r2SCAN molecular dynamics run on clean Cu2O(111), recoil ejection of Cu from the surface, 1.24 nm² slab at 0 K, Cu launched at 4.418 eV along the outward normal from 1.23 Å below the top atom, 1 bond to substrate O, single run (remark: may be off, as the trajectory didn't conserve energy well) finished: out-of-plane kinetic energy of the copper atom at 138.57 fs = 0.73 eV, out-of-plane kinetic energy of the copper atom at 174.57 fs = 0.50 eV, out-of-plane kinetic energy of the copper atom at 219.57 fs = 0.39 eV
r2SCAN molecular dynamics run on initially bare Cu(100), then modified (added Cl: 1.0 per nm²), recoil ejection of Cu from the surface, kick along the outward normal to the Cu atom, which has 8 Cu-Cu and 1 Cu-Cl bonds to the surface and lies 1.67 Å below the highest atom, 1.01 nm² cell at 0 K, one trajectory after a recoil of 5.337 eV finished: out-of-plane kinetic energy of the copper atom at 143.52 fs = 0.49 eV, out-of-plane kinetic energy of the copper atom at 188.17 fs = 0.27 eV